{"formula": "rutile TiO2", "sg": "P42/mnm, no. 136", "case": "Mn interstitial defect, chemical potentials referenced to the elemental phases", "xc": "hybrid DFT (HSE06)", "remark": "a lower state may be missing; an unsure finite-size correction; a hybrid suits this metal reservoir poorly; not checked against measurements", "formation energy (charge +7, Fermi level at VBM) [eV]": -10.86}
{"formula": "zinc blende InAs", "sg": "F-43m, no. 216", "case": "In-site Ge, best-case growth conditions for incorporation, μ_Ge = -0.04 eV and μ_In = -0.66 eV with the elemental standard states as zero", "xc": "r²SCAN+rVV10 with HSE06 band edges + a hydrogenic model with r²SCAN's band mass", "remark": "not checked against measurements", "formation energy (charge 0, Fermi level at VBM) [eV]": 0.27}
{"formula": "GaInZnO4", "sg": "R3m, no. 160", "case": "Zn-site Ir, best-case growth conditions for incorporation, μ_Ir = 0 eV and μ_Zn = -1.86 eV with the elemental standard states as zero", "xc": "r²SCAN with HSE06 band edges", "remark": "not checked against measurements", "formation energy (charge +2, Fermi level at VBM) [eV]": -1.77, "formation energy (charge +1, Fermi level at VBM) [eV]": 0.23, "defect formation energy E^f for a mid-gap Fermi level [eV]": 1.26}
{"formula": "wurtzite GaN", "case": "Ga-site Pd, best-case growth conditions for incorporation, μ_Pd = -1.05 eV and μ_Ga = -0.27 eV with the elemental standard states as zero", "xc": "r²SCAN with HSE06 band edges", "remark": "the defect may not keep this charge in a larger cell; an unsure finite-size correction; not checked against measurements", "formation energy (charge +3, Fermi level at VBM) [eV]": 4.96, "formation energy (charge -3, Fermi level at VBM) [eV]": 15.19}
{"formula": "B4C", "sg": "Cm, no. 8", "case": "W interstitial defect, under the most favourable growth conditions for the dopant, Δμ_W = -0.78 eV relative to the elemental phase", "xc": "r²SCAN with HSE06 band edges", "remark": "a lower state may be missing; not checked against measurements", "formation energy (charge +2, Fermi level at VBM) [eV]": 5.42, "formation energy (charge +1, Fermi level at VBM) [eV]": 7.06, "formation energy (charge 0, Fermi level at VBM) [eV]": 8.73, "formation energy (charge -1, Fermi level at VBM) [eV]": 11.45, "formation energy (charge -2, Fermi level at VBM) [eV]": 14.63, "formation energy (charge -3, Fermi level at VBM) [eV]": 18.37}
{"formula": "zinc blende CdS", "case": "S-site Ge, best-case growth conditions for incorporation, μ_Ge = 0 eV and μ_S = -1.61 eV with the elemental standard states as zero", "xc": "r²SCAN with HSE06 band edges", "remark": "an unsure finite-size correction; not checked against measurements", "formation energy (charge +4, Fermi level at VBM) [eV]": -0.83}
{"formula": "rutile MgF2", "sg": "P42/mnm", "case": "interstitial Cl, in the growth that favours it most, with chemical potentials relative to the elements of -1.2 eV for Cl", "xc": "r²SCAN with HSE06 band edges", "remark": "a lower state may be missing; the guest may have taken a host atom's site; an unsure finite-size correction; not checked against measurements", "formation energy (charge +3, Fermi level at VBM) [eV]": 1.07, "formation energy (charge +2, Fermi level at VBM) [eV]": 1.33}
{"formula": "BN", "sg": "F-43m, no. 216", "case": "Ta interstitial defect, chemical potentials referenced to the elemental phases", "xc": "hybrid DFT (HSE06)", "remark": "a lower state may be missing; the guest may have taken a host atom's site; a hybrid suits this metal reservoir poorly; not checked against measurements", "formation energy (charge +4, Fermi level at VBM) [eV]": 11.79}
{"formula": "cristobalite-like GeSe2", "sg": "I-42d", "case": "In on Ge's site, in the growth that favours it most, with chemical potentials relative to the elements of -1.68 eV for In and -0.9 eV for Ge", "xc": "r²SCAN+rVV10 with HSE06 band edges", "remark": "not checked against measurements", "formation energy (charge 0, Fermi level at VBM) [eV]": 1.00, "formation energy (charge -1, Fermi level at VBM) [eV]": 1.44, "defect formation energy E^f for a mid-gap Fermi level [eV]": 0.25}
{"formula": "ordered Ge0.25Si0.75", "sg": "P-4m2, no. 115", "case": "Ge-site Nb, alloy with ordered site occupancies, growth conditions best suited to forming the defect, μ_Nb − μ_Nb(elemental) = -1.6 eV, μ_Ge − μ_Ge(elemental) = 0 eV", "xc": "r²SCAN with HSE06 band edges", "remark": "not checked against measurements", "formation energy (charge +1, Fermi level at VBM) [eV]": 4.33, "formation energy (charge 0, Fermi level at VBM) [eV]": 4.65, "formation energy (charge -1, Fermi level at VBM) [eV]": 5.17, "formation energy (charge -2, Fermi level at VBM) [eV]": 6.71, "defect formation energy E^f for a mid-gap Fermi level [eV]": 4.65}
{"formula": "α-quartz GeO2", "sg": "P3121", "case": "Sn on Ge's site, in the growth that favours it most, with chemical potentials relative to the elements of -0.33 eV for Sn and 0 eV for Ge", "xc": "r²SCAN with HSE06 band edges", "remark": "not checked against measurements", "formation energy (charge +2, Fermi level at VBM) [eV]": 1.04, "formation energy (charge 0, Fermi level at VBM) [eV]": 1.26, "defect formation energy E^f for a mid-gap Fermi level [eV]": 1.26}
{"formula": "Pb2ZrTiO6", "sg": "R3m", "case": "P on O's site, on the 9b site with 1 Zr + 1 Ti + 1 Pb neighbours at a mean 2.19 Å, in the growth that favours it most, with chemical potentials relative to the elements of -3.52 eV for P and -2.49 eV for O", "xc": "r²SCAN with HSE06 band edges", "remark": "not checked against measurements", "formation energy (charge +4, Fermi level at VBM) [eV]": -1.86, "formation energy (charge +3, Fermi level at VBM) [eV]": 0.16, "formation energy (charge +2, Fermi level at VBM) [eV]": 3.25, "formation energy (charge +1, Fermi level at VBM) [eV]": 5.29, "formation energy (charge 0, Fermi level at VBM) [eV]": 7.72, "formation energy (charge -1, Fermi level at VBM) [eV]": 9.37}
{"formula": "2H-MoS2", "sg": "P63/mmc, no. 194", "case": "Mo-site Fe, best-case growth conditions for incorporation, μ_Fe = -0.44 eV and μ_Mo = -1.72 eV with the elemental standard states as zero", "xc": "r²SCAN+rVV10 with HSE06 band edges", "remark": "a lower state may be missing; the defect may not keep this charge in a larger cell; not checked against measurements", "formation energy (charge +2, Fermi level at VBM) [eV]": 2.35}
{"formula": "rhombohedral YOF", "sg": "R-3m, no. 166", "case": "F-site C, chemical potentials referenced to the elemental phases", "xc": "hybrid DFT (HSE06)", "remark": "an unsure finite-size correction; not checked against measurements", "formation energy (charge +5, Fermi level at VBM) [eV]": -5.21}
{"formula": "2H-WSe2", "sg": "P63/mmc", "case": "Ge on W's site, with the pure elements as reservoirs", "xc": "hybrid DFT (HSE06)", "remark": "a lower state may be missing; a hybrid suits this metal reservoir poorly; not checked against measurements", "formation energy (charge +1, Fermi level at VBM) [eV]": 4.55, "formation energy (charge 0, Fermi level at VBM) [eV]": 4.71}
{"formula": "rhombohedral Sb2Te3", "sg": "R-3m, no. 166", "case": "Zn interstitial defect, under the most favourable growth conditions for the dopant, Δμ_Zn = -0.85 eV relative to the elemental phase", "xc": "r²SCAN+rVV10 with HSE06 band edges", "remark": "an unsure finite-size correction; a lower state may be missing; not checked against measurements", "formation energy (charge +2, Fermi level at VBM) [eV]": 0.91, "defect formation energy E^f for a mid-gap Fermi level [eV]": 1.34}
{"formula": "sinoite (Si2ON2)", "case": "O-site B, best-case growth conditions for incorporation, μ_B = -0.51 eV and μ_O = -4.66 eV with the elemental standard states as zero", "xc": "r²SCAN with HSE06 band edges", "remark": "an unsure finite-size correction; not checked against measurements", "formation energy (charge +3, Fermi level at VBM) [eV]": 0.42, "formation energy (charge -3, Fermi level at VBM) [eV]": 20.77}
{"formula": "rutile SnO2", "sg": "P42/mnm, no. 136", "case": "Sn-site Na, best-case growth conditions for incorporation, μ_Na = -2.42 eV and μ_Sn = -3.41 eV with the elemental standard states as zero", "xc": "r²SCAN with HSE06 band edges", "remark": "an unsure finite-size correction; not checked against measurements", "formation energy (charge -3, Fermi level at VBM) [eV]": 11.64}
{"formula": "B-Ta2O5", "case": "O-site Si, Wyckoff site 4e with 2 Ta neighbors at an average distance of 1.91 Å, under the growth conditions most favorable to the defect, Δμ_Si = -0.85 eV and Δμ_O = -4.1 eV relative to the elemental phases", "xc": "r²SCAN with HSE06 band edges", "remark": "an unsure finite-size correction; not checked against measurements", "formation energy (charge +5, Fermi level at VBM) [eV]": -14.90}
{"formula": "2H-MoSe2", "case": "Mo-site In, best-case growth conditions for incorporation, μ_In = -1.68 eV and μ_Mo = -2.27 eV with the elemental standard states as zero", "xc": "r²SCAN+rVV10 with HSE06 band edges", "remark": "not converged with the cell's size; not checked against measurements", "formation energy (charge +1, Fermi level at VBM) [eV]": 3.62}
{"formula": "α-AlF3", "sg": "R-3c", "case": "interstitial Mg, with the pure elements as reservoirs", "xc": "hybrid DFT (HSE06)", "remark": "a lower state may be missing; the guest may have taken a host atom's site; not checked against measurements", "formation energy (charge 0, Fermi level at VBM) [eV]": 4.30}
{"formula": "gamma-InSe", "sg": "R3m, no. 160", "case": "Se-site Sb, 3a site, 3-fold coordinated by In, average neighbour distance 2.65 Å, at the chemical potentials giving the lowest formation energy, μ_Sb = -0.41 eV and μ_Se = -1.31 eV referenced to the elements", "xc": "r²SCAN+rVV10 with HSE06 band edges", "remark": "not checked against measurements", "formation energy (charge 0, Fermi level at VBM) [eV]": 1.36, "formation energy (charge -1, Fermi level at VBM) [eV]": 1.51, "defect formation energy E^f for a mid-gap Fermi level [eV]": 0.93}
{"formula": "InAl7N8", "sg": "Cm", "case": "Ag on Al's site, an ordered alloy, on the 2a site with 4 N neighbours at a mean 1.91 Å, with chemical potentials relative to the elements of -0.19 eV for Ag and -3.06 eV for Al", "xc": "r²SCAN with HSE06 band edges", "remark": "not converged with the cell's size; not checked against measurements", "formation energy (charge -2, Fermi level at VBM) [eV]": 9.08}
{"formula": "CaF2", "sg": "Fm-3m, no. 225", "case": "F-site N, best-case growth conditions for incorporation, μ_N = -1.03 eV and μ_F = -5.82 eV with the elemental standard states as zero", "xc": "r²SCAN with HSE06 band edges", "remark": "an unsure finite-size correction; not checked against measurements", "formation energy (charge +4, Fermi level at VBM) [eV]": -2.61, "formation energy (charge +3, Fermi level at VBM) [eV]": -2.82}
{"formula": "diamond (C)", "case": "substitutional W impurity, best-case growth conditions for incorporation, μ_W = -0.46 eV and μ_C = 0.12 eV with the elemental standard states as zero", "xc": "r²SCAN with HSE06 band edges", "remark": "not converged with the cell's size; an unsure finite-size correction; not checked against measurements", "formation energy (charge +2, Fermi level at VBM) [eV]": 12.23}
{"formula": "wurtzite InN", "case": "N-site As, chemical potentials referenced to the elemental phases", "xc": "hybrid DFT (HSE06)", "remark": "an unsure finite-size correction; not converged with the cell's size; not checked against measurements", "formation energy (charge +1, Fermi level at VBM) [eV]": 0.77}
{"formula": "zinc blende InP", "sg": "F-43m, no. 216", "case": "As interstitial defect, under the most favourable growth conditions for the dopant, Δμ_As = -0.02 eV relative to the elemental phase", "xc": "r²SCAN+rVV10 with HSE06 band edges", "remark": "a lower state may be missing; not checked against measurements", "formation energy (charge -1, Fermi level at VBM) [eV]": 4.65, "formation energy (charge -2, Fermi level at VBM) [eV]": 6.93}
{"formula": "zinc blende SiC", "case": "C-site W, best-case growth conditions for incorporation, μ_W = -0.15 eV and μ_C = -0.2 eV with the elemental standard states as zero", "xc": "r²SCAN with HSE06 band edges + a polaron self-interaction correction", "remark": "not checked against measurements", "formation energy (charge +1, Fermi level at VBM) [eV]": 7.04}
{"formula": "Al7BN8", "sg": "Cm, no. 8", "case": "Al-site Y, ordered alloy, Wyckoff position 4b coordinated by 4 N atoms at 1.90 Å on average, in the growth limit that minimizes the defect formation energy, with Y and Al chemical potentials of -1.6 and -0.94 eV referenced to the pure elements", "xc": "r²SCAN with HSE06 band edges", "remark": "the host itself is unstable; the chemical potentials are unsure; not converged with the cell's size; not checked against measurements", "formation energy (charge +3, Fermi level at VBM) [eV]": -0.99, "formation energy (charge +2, Fermi level at VBM) [eV]": -0.34, "formation energy (charge +1, Fermi level at VBM) [eV]": 0.91, "formation energy (charge 0, Fermi level at VBM) [eV]": 2.11, "formation energy (charge -1, Fermi level at VBM) [eV]": 6.68, "formation energy (charge -2, Fermi level at VBM) [eV]": 11.32}
{"formula": "ZrO2", "sg": "P42/nmc, no. 137", "case": "Zn interstitial defect, under the most favourable growth conditions for the dopant, Δμ_Zn = 0 eV relative to the elemental phase", "xc": "r²SCAN with HSE06 band edges", "remark": "a lower state may be missing; not checked against measurements", "formation energy (charge +2, Fermi level at VBM) [eV]": -3.81, "formation energy (charge 0, Fermi level at VBM) [eV]": 6.04, "defect formation energy E^f for a mid-gap Fermi level [eV]": 1.89}
{"formula": "rhombohedral BaTiO3", "sg": "R3m", "case": "Hf on Ba's site, in the growth that favours it most, with chemical potentials relative to the elements of -2.57 eV for Hf and -2.32 eV for Ba", "xc": "r²SCAN with HSE06 band edges", "remark": "not checked against measurements", "formation energy (charge +2, Fermi level at VBM) [eV]": -4.64, "defect formation energy E^f for a mid-gap Fermi level [eV]": -0.68}
{"formula": "zinc blende Ge0.5Si0.5", "case": "Ge-site Sc, best-case growth conditions for incorporation, μ_Sc = -1.79 eV and μ_Ge = 0 eV with the elemental standard states as zero", "xc": "r²SCAN with HSE06 band edges", "remark": "not checked against measurements", "formation energy (charge 0, Fermi level at VBM) [eV]": 3.99, "formation energy (charge -1, Fermi level at VBM) [eV]": 4.49, "formation energy (charge -2, Fermi level at VBM) [eV]": 5.90, "defect formation energy E^f for a mid-gap Fermi level [eV]": 3.94}